Computed values

Formula, System, Theory, Remark, Result
W at the Σ7 (321)[-111] symmetric tilt grain boundary in bcc Mo, one solute atom per 0.93 nm², RPBE, the same calculation in r2SCAN missed its lab check, "minimum segregation energy over all sites, relative to a substitutional site in bulk Mo (negative if bound) 0.02 eV"
Sn at the coincidence interface of Mo(110) with Ti-terminated TiN(111), "substituting on the most compressed Mo site, one solute atom per 0.98 nm², matched at 14:13 surface cells, rotated by 0.8°, TiN strained by 0.2% and -2.7%", r²SCAN, "not checked against measurements; an idealized interface, with no sites tried inside the TiN", segregation energy ΔE_seg from a bulk Mo substitutional site (negative if bound) 0.13 eV